First-principles data

Task: estimate the DFT-PBEsol result for Pd2Rb3KO4 (Cm).
Answer: electron effective mass 2.05 m_e

Task: estimate the HSE12 result for KNaLi2Be4P4 (C2/m).
Answer: calculated band gap 2.2 eV

Q: What does HSE12s give for HfZrSn2As2 (P4mm)?
A: The volume is 21 Å³/atom.

Task: estimate the DFT-HSE06 result for RhIr3Fe (Cm) (remark: not the ground state).
Answer: magnetic moment 0.8 μB/atom